First-principles data

Q: What does ωB97X-D3(BJ) give for the transition state of the gas-phase ligand exchange MoO2Cl2 + Al(N(CH3)2)3 → MoO2(N(CH3)2)Cl + Al(N(CH3)2)2Cl (step 1 of 2 along the singlet reaction coordinate)?
A: The interatomic distance R(Mo-Cl) for the bond cleaved during the reaction is 2.33 Å, the Mayer bond index of the Mo-Cl bond that the reaction cleaves is 0.93, the interatomic distance R(Al-N) for the bond cleaved during the reaction is 1.89 Å, the Mayer bond index of the Al-N bond that the reaction cleaves is 0.72, the Mo–N distance (bond formed in the reaction) is 2.27 Å and the Mayer bond order of the new Mo–N bond made by the reaction is 0.50.

Q: What does ωB97X-D3(BJ) give for the reactant complex of the gas-phase ligand exchange MoOCl3 + SiH3N(CH3)2 → MoO(N(CH3)2)Cl2 + SiH3Cl (doublet)?
A: The interatomic distance R(Mo-Cl) for the bond cleaved during the reaction is 2.31 Å, the Mayer bond index of the Mo-Cl bond that the reaction cleaves is 0.93, the interatomic distance R(Si-N) for the bond cleaved during the reaction is 1.81 Å, the Mayer bond index of the Si-N bond that the reaction cleaves is 0.80, the Mo–N distance (bond formed in the reaction) is 2.26 Å and the Mayer bond order of the new Mo–N bond made by the reaction is 0.42.

Q: What does ωB97X-D3(BJ) give for gaseous MoCl2(OH) (name: dichloro(hydroxo)molybdenum)?
A: The distance from central Mo to ligand Cl is 2.260 Å, the r(Mo-O) is 1.859 Å, the Cl–Mo–Cl valence angle is 121 ° and the ∠Cl–Mo–O is 119 °.

Q: What does ωB97X-D3(BJ) give for the post-reactive complex for MoCl4 + Zn(C2H5)2 → Mo(C2H5)Cl3 + Zn(C2H5)Cl (ligand exchange, gas phase) (spin multiplicity 3)?
A: The interatomic distance R(Mo-Cl) for the bond cleaved during the reaction is 2.52 Å, the Mayer bond index of the Mo-Cl bond that the reaction cleaves is 0.56, the interatomic distance R(Zn-C) for the bond cleaved during the reaction is 4.63 Å, the Mayer bond index of the Zn-C bond that the reaction cleaves is 0.00, the Mo–C distance (bond formed in the reaction) is 2.07 Å and the Mayer bond order of the new Mo–C bond made by the reaction is 1.07.

Q: What does ωB97X-D3(BJ) give for the reactant complex of the gas-phase ligand exchange MoOCl4 + SiH3N(CH3)2 → MoO(N(CH3)2)Cl3 + SiH3Cl (singlet)?
A: The interatomic distance R(Mo-Cl) for the bond cleaved during the reaction is 2.30 Å, the Mayer bond index of the Mo-Cl bond that the reaction cleaves is 1.04, the interatomic distance R(Si-N) for the bond cleaved during the reaction is 1.78 Å, the Mayer bond index of the Si-N bond that the reaction cleaves is 0.90, the Mo–N distance (bond formed in the reaction) is 2.63 Å and the Mayer bond order of the new Mo–N bond made by the reaction is 0.24.

Task: estimate the ωB97X-D3(BJ) result for the transition state of the gas-phase ligand exchange MoOCl3 + BH3 → MoH(O)Cl2 + BH2Cl (doublet path, step 2 of 2).
Answer: interatomic distance R(Mo-Cl) for the bond cleaved during the reaction 3.06 Å, Mayer bond index of the Mo-Cl bond that the reaction cleaves 0.15, interatomic distance R(B-H) for the bond cleaved during the reaction 1.32 Å, Mayer bond index of the B-H bond that the reaction cleaves 0.57, Mo–H distance (bond formed in the reaction) 1.86 Å and Mayer bond order of the new Mo–H bond made by the reaction 0.37

Q: What does ωB97X-D3(BJ) give for gaseous MoCl4⁺ (doublet, cation of: molybdenum tetrachloride)?
A: The distance from central Mo to ligand Cl is 2.154 Å, the minimum bond angle θ(Cl–Mo–Cl) is 108 ° and the maximum Cl-Mo-Cl angle is 113 °.

Task: estimate the PBE0-D3(BJ) result for gaseous MoCl(OiPr)4.
Answer: d(Mo-Cl), centre to ligand 2.397 Å, shortest Mo-O distance, centre to ligand 1.829 Å, d_max(Mo-O), center to ligand 1.896 Å, partial charge on the central Mo from IAO population analysis 1.67 e and central-atom Mo charge from Bader charge analysis 2.53 e

Q: What does ωB97X-D3(BJ) give for gaseous MoCl2(PMe3)2⁺ (quartet, cation of: dichlorobis(trimethylphosphine)molybdenum) (remark: a ground state's spin is unsure)?
A: The distance from central Mo to ligand Cl is 2.311 Å, the distance from central Mo to ligand P is 2.403 Å, the Cl–Mo–Cl valence angle is 159 °, the smallest Cl–Mo–P bond angle is 94 °, the θ_max(Cl–Mo–P) is 99 ° and the P–Mo–P valence angle is 98 °.

Task: estimate the ωB97X-D3(BJ) result for the gas-phase complex formed between MoCl5 and Si(OH)2(OSiH3)2 before they react to yield Mo(OSi(OH)(OSiH3)2)Cl4 and HCl (doublet; second reactant: a molecular model of a geminal silanol; surface modeled: silica).
Answer: interatomic distance R(Mo-Cl) for the bond cleaved during the reaction 2.29 Å, Mayer bond index of the Mo-Cl bond that the reaction cleaves 1.12, interatomic distance R(H-O) for the bond cleaved during the reaction 0.97 Å, Mayer bond index of the H-O bond that the reaction cleaves 0.90, Mo–O distance (bond formed in the reaction) 2.23 Å and Mayer bond order of the new Mo–O bond made by the reaction 0.30

Task: estimate the ωB97X-D3(BJ) result for the transition state for the gas-phase ligand-exchange reaction MoCl5 + SiH(CH3)3 → MoHCl4 + SiCl(CH3)3 (on the doublet potential energy surface).
Answer: breaking molybdenum–chlorine bond distance 2.48 Å, order of the breaking molybdenum-chlorine bond from Mayer analysis 0.72, breaking silicon–hydrogen bond distance 1.66 Å, order of the breaking silicon-hydrogen bond from Mayer analysis 0.33, interatomic distance R(Mo-H) of the incipient bond 1.72 Å and Mayer bond order between the bond-forming Mo and H atoms 0.55

Task: estimate the ωB97X-D3(BJ) result for the post-reactive complex for MoO2Cl2 + AlH3 → MoH(O)2Cl + AlH2Cl (ligand exchange, gas phase) (S = 0).
Answer: interatomic distance R(Mo-Cl) for the bond cleaved during the reaction 2.46 Å, Mayer bond index of the Mo-Cl bond that the reaction cleaves 0.69, interatomic distance R(Al-H) for the bond cleaved during the reaction 3.93 Å, Mayer bond index of the Al-H bond that the reaction cleaves 0.00, Mo–H distance (bond formed in the reaction) 1.68 Å and Mayer bond order of the new Mo–H bond made by the reaction 0.93

Q: What does ωB97X-D3(BJ) give for the formation of Mo(SiCl3)Cl4 from MoCl5 and SiCl2 via gas-phase insertion?
A: The Mo–Cl distance in the product (broken bond) is 4.01 Å, the Mayer bond order between the formerly bonded Mo and Cl atoms in the product is 0.03, the r_Mo–Si (new bond, product geometry) is 2.50 Å, the Mayer bond order of the product's new molybdenum–silicon bond is 0.90, the r_Si–Cl (new bond, product geometry) is 2.02 Å and the Mayer bond order of the product's new silicon–chlorine bond is 1.27.

Task: estimate the ωB97X-D3(BJ) result for the gas-phase ligand exchange MoO2I2 + SiH2Cl2 → MoO2ClI + SiH2ClI.
Answer: length of the new molybdenum–chlorine bond in the first reaction product 2.24 Å, MBO of the newly formed Mo–Cl bond in product 1 1.00, Hirshfeld atomic charge of molybdenum in product 1 0.82 e, distance between the newly bonded Si and I atoms in the second product 2.41 Å, MBO(Si–I) for the new bond in the second product 1.18 and Hirshfeld partial charge q(Si) in the second product 0.30 e

Q: What does ωB97X-D3(BJ) give for the transition state of the gas-phase reaction MoOCl4 + Si(OCH3)(OSiH3)3 → MoO(OSi(OSiH3)3)Cl3 + CH3Cl (singlet path; second reactant: a molecular model of a methoxy group; surface modeled: silica)?
A: The breaking molybdenum–chlorine bond distance is 2.58 Å, the order of the breaking molybdenum-chlorine bond from Mayer analysis is 0.61, the breaking carbon–oxygen bond distance is 2.14 Å, the order of the breaking carbon-oxygen bond from Mayer analysis is 0.22, the interatomic distance R(Mo-O) of the incipient bond is 1.95 Å and the Mayer bond order between the bond-forming Mo and O atoms is 0.63.

Task: estimate the ωB97X-D3(BJ) result for gaseous MoCl(PMe3)2 (name: chlorobis(trimethylphosphine)molybdenum).
Answer: r(Mo-Cl) 2.344 Å, distance from central Mo to ligand P 2.368 Å, smallest Cl–Mo–P bond angle 133 °, θ_max(Cl–Mo–P) 137 ° and P–Mo–P valence angle 90 °

Q: What does ωB97X-D3(BJ) give for the gas-phase ligand exchange MoOCl3 + SiH(CH3)3 → MoH(O)Cl2 + SiCl(CH3)3?
A: The d(Mo-Cl) for the reacting bond of reactant 1 is 2.24 Å, the Mo–Cl Mayer bond order in the first reactant (reacting bond) is 1.09, the q_Hirshfeld(Mo) in the first reactant is 0.76 e, the reacting Si-H bond distance in reactant 2 is 1.49 Å, the Mayer's bond order for the reacting silicon-hydrogen bond in the second-listed reactant is 0.94 and the Hirshfeld partial charge on the Si atom of the second reactant is 0.36 e.

Task: estimate the ωB97X-D3(BJ) result for gaseous MoClI⁻ (sextet, anion of: chloroiodomolybdenum).
Answer: r(Mo-Cl) 2.424 Å, r(Mo-I) 2.728 Å and ∠Cl–Mo–I 180 °

Task: estimate the ωB97X-D3(BJ) result for the gas-phase ligand exchange MoO2Cl2 + Al(CH3)3 → MoO2(CH3)Cl + Al(CH3)2Cl.
Answer: d(Mo-Cl) for the reacting bond of reactant 1 2.24 Å, Mo–Cl Mayer bond order in the first reactant (reacting bond) 1.00, q_Hirshfeld(Mo) in the first reactant 0.89 e, reacting Al-C bond distance in reactant 2 1.96 Å, Mayer's bond order for the reacting aluminum-carbon bond in the second-listed reactant 1.05 and Hirshfeld partial charge on the Al atom of the second reactant 0.59 e

Q: What does ωB97X-D3(BJ) give for the saddle point of the gas-phase MoCl5 + Si(NH2)4 → Mo(NH2)Cl4 + SiCl(NH2)3 reaction (doublet path; second reactant: a molecular model of an amino group; surface modeled: silicon nitride)?
A: The breaking molybdenum–chlorine bond distance is 2.56 Å, the order of the breaking molybdenum-chlorine bond from Mayer analysis is 0.57, the breaking silicon–nitrogen bond distance is 2.27 Å, the order of the breaking silicon-nitrogen bond from Mayer analysis is 0.37, the interatomic distance R(Mo-N) of the incipient bond is 2.03 Å and the Mayer bond order between the bond-forming Mo and N atoms is 0.88.

Task: estimate the ωB97X-D3(BJ) result for the transition state of the gas-phase protolysis MoO2Cl2 + HCOOH → MoO2(HCOO)Cl + HCl (singlet path).
Answer: breaking molybdenum–chlorine bond distance 2.81 Å, order of the breaking molybdenum-chlorine bond from Mayer analysis 0.40, breaking hydrogen–oxygen bond distance 1.50 Å, order of the breaking hydrogen-oxygen bond from Mayer analysis 0.18, interatomic distance R(Mo-O) of the incipient bond 1.97 Å and Mayer bond order between the bond-forming Mo and O atoms 0.57

Q: What does ωB97X-D3(BJ) give for gaseous MoCl3(NH2) (name: amidotrichloromolybdenum)?
A: The distance from central Mo to ligand Cl is 2.252 Å, the r(Mo-N) is 1.886 Å, the minimum bond angle θ(Cl–Mo–Cl) is 106 °, the maximum Cl-Mo-Cl angle is 117 °, the smallest Cl–Mo–N bond angle is 97 ° and the θ_max(Cl–Mo–N) is 114 °.

Q: What does ωB97X-D3(BJ) give for the reactant complex of the gas-phase reaction MoCl5 + cyclo[NHSiH2NHSiH2] → Mo(cyclo[NSiH2NHSiH2])Cl4 + HCl (doublet; second reactant: a molecular model of a silazane ring of two Si; surface modeled: silicon nitride)?
A: The interatomic distance R(Mo-Cl) for the bond cleaved during the reaction is 2.30 Å, the Mayer bond index of the Mo-Cl bond that the reaction cleaves is 1.11, the interatomic distance R(H-N) for the bond cleaved during the reaction is 1.02 Å, the Mayer bond index of the H-N bond that the reaction cleaves is 0.88, the Mo–N distance (bond formed in the reaction) is 2.22 Å and the Mayer bond order of the new Mo–N bond made by the reaction is 0.47.

Task: estimate the ωB97X-D3(BJ) result for the gas-phase ligand exchange MoO2Cl2 + SiH2I2 → MoO2ClI + SiH2ClI.
Answer: d(Mo-Cl) for the reacting bond of reactant 1 2.24 Å, Mo–Cl Mayer bond order in the first reactant (reacting bond) 1.00, q_Hirshfeld(Mo) in the first reactant 0.89 e, reacting Si-I bond distance in reactant 2 2.41 Å, Mayer's bond order for the reacting silicon-iodine bond in the second-listed reactant 1.18 and Hirshfeld partial charge on the Si atom of the second reactant 0.24 e

Task: estimate the ωB97X-D3(BJ) result for the gas-phase insertion transition state [MoO2Cl2···SiF2]‡ leading to MoO2(SiClF2)Cl (along the singlet reaction coordinate).
Answer: breaking molybdenum–chlorine bond distance 2.26 Å, order of the breaking molybdenum-chlorine bond from Mayer analysis 1.00, interatomic distance R(Mo-Si) of the incipient bond 2.97 Å, Mayer bond order between the bond-forming Mo and Si atoms 0.39, interatomic distance R(Si-Cl) of the incipient bond 3.44 Å and Mayer bond order between the bond-forming Si and Cl atoms 0.00

Q: What does ωB97X-D3(BJ) give for the gas-phase reaction MoCl5 + Si(OCH3)(OSiH3)3 → Mo(OSi(OSiH3)3)Cl4 + CH3Cl (second reactant: a molecular model of a methoxy group; surface modeled: silica)?
A: The d(Mo-Cl) for the reacting bond of reactant 1 is 2.28 Å, the Mo–Cl Mayer bond order in the first reactant (reacting bond) is 1.13, the q_Hirshfeld(Mo) in the first reactant is 0.65 e, the reacting C-O bond distance in reactant 2 is 1.42 Å, the Mayer's bond order for the reacting carbon-oxygen bond in the second-listed reactant is 0.87 and the Hirshfeld partial charge on the C atom of the second reactant is -0.02 e.

Task: estimate the ωB97X-D3(BJ) result for the product complex of the gas-phase reaction MoCl5 + Si(OCH3)(OSiH3)3 → Mo(OSi(OSiH3)3)Cl4 + CH3Cl (doublet; second reactant: a molecular model of a methoxy group; surface modeled: silica).
Answer: interatomic distance R(Mo-Cl) for the bond cleaved during the reaction 2.72 Å, Mayer bond index of the Mo-Cl bond that the reaction cleaves 0.40, interatomic distance R(C-O) for the bond cleaved during the reaction 3.07 Å, Mayer bond index of the C-O bond that the reaction cleaves 0.00, Mo–O distance (bond formed in the reaction) 1.80 Å and Mayer bond order of the new Mo–O bond made by the reaction 1.07

Task: estimate the ωB97X-D3(BJ) result for the gas-phase reaction MoOCl4 + Si(O)(OSiH3)2 → MoO(OSiCl(OSiH3)2)Cl3 (second reactant: a molecular model of a silanone, which is an Si=O; surface modeled: silica).
Answer: d(Mo-Cl) for the reacting bond of reactant 1 2.27 Å, Mo–Cl Mayer bond order in the first reactant (reacting bond) 1.09 and q_Hirshfeld(Mo) in the first reactant 0.82 e

Task: estimate the ωB97X-D3(BJ) result for the metathesis reaction MoO2I2 + Al(CH3)2Cl → MoO2ClI + Al(CH3)2I in the gas phase.
Answer: length of the new molybdenum–chlorine bond in the first reaction product 2.24 Å, MBO of the newly formed Mo–Cl bond in product 1 1.00, Hirshfeld atomic charge of molybdenum in product 1 0.82 e, distance between the newly bonded Al and I atoms in the second product 2.47 Å, MBO(Al–I) for the new bond in the second product 1.13 and Hirshfeld partial charge q(Al) in the second product 0.53 e

Q: What does ωB97X-D3(BJ) give for the transition state of the gas-phase protolysis MoO2Cl2 + CH3CH(CH3)OH → MoO2(CH3CH(CH3)O)Cl + HCl (along the singlet reaction coordinate)?
A: The breaking molybdenum–chlorine bond distance is 2.78 Å, the order of the breaking molybdenum-chlorine bond from Mayer analysis is 0.43, the breaking hydrogen–oxygen bond distance is 1.29 Å, the order of the breaking hydrogen-oxygen bond from Mayer analysis is 0.31, the interatomic distance R(Mo-O) of the incipient bond is 1.97 Å and the Mayer bond order between the bond-forming Mo and O atoms is 0.64.

Task: estimate the ωB97X-D3(BJ) result for the gas-phase insertion MoOCl4 + SiH2 → MoO(SiH2Cl)Cl3.
Answer: d(Mo-Cl) for the reacting bond of reactant 1 2.27 Å, Mo–Cl Mayer bond order in the first reactant (reacting bond) 1.09 and q_Hirshfeld(Mo) in the first reactant 0.82 e

Q: What does ωB97X-D3(BJ) give for gaseous MoCl2I (name: dichloroiodomolybdenum)?
A: The distance from central Mo to ligand Cl is 2.235 Å, the r(Mo-I) is 2.554 Å, the Cl–Mo–Cl valence angle is 122 ° and the ∠Cl–Mo–I is 119 °.